{"formula": "HfC", "sg": "Fm-3m", "case": "Ru on Hf's site", "xc": "PBEsol on r2SCAN geometries", "remark": "not checked against measurements", "Ru impurity formation energy, referenced to bulk Ru and bulk Hf [eV]": 4.17}
{"formula": "hexagonal NbN", "sg": "No. 187", "case": "Cr at an interstitial site", "xc": "RPBE on r2SCAN geometries", "remark": "not checked against measurements", "dissolution energy of Cr, referenced to bulk Cr [eV]": 7.32}
{"formula": "an extra La atom in amorphous MoN", "case": "relaxed from the largest voids, mean over sites", "xc": "RPBE on r2SCAN geometries", "remark": "not checked against measurements; a learned potential made the glass; an estimate, as the glass settled further at some sites", "E_sol (ref. bulk La) [eV]": -1.60}
{"formula": "an extra Ir atom in amorphous GeSe2", "case": "charge +1, Fermi level at mid-gap, mean over cells' lowest sites", "xc": "DD-PBE0 on r2SCAN geometries", "remark": "not checked against measurements; a learned potential made the glass; the guest binds to a flaw of the glass in some cells", "E_sol vs. isolated Ir atom [eV]": -7.32}